DFT results

InAlN2 (Cm), Pb substituting for Al (site 1 of 3), 1 in 9 by PBE => cell length a 12.47 Å, b lattice parameter 3.375 Å, c-axis lattice parameter 8.066 Å, average of the 4 shortest interatomic distances from the doping site 2.278 Å, per-atom volume change ΔV/V_0 3.722 %
Ga6P5As (P3m1) by PBEsol => cell length a 3.870 Å, c-axis lattice parameter 18.96 Å
Ta2Si (I4/mcm), Sn-for-Si substitution (Sn_Si), 12.5% Sn by r2SCAN => cell length a 6.212 Å, c-axis lattice parameter 5.109 Å, average of the 10 shortest interatomic distances from the doping site 2.723 Å, per-atom volume change ΔV/V_0 2.615 %
tetragonal TiPbO3 (P4mm) by PBE => cell length a 3.840 Å, c-axis lattice parameter 4.775 Å [observed: a = 3.905, c = 4.152 Å (tetragonal, 298 K)]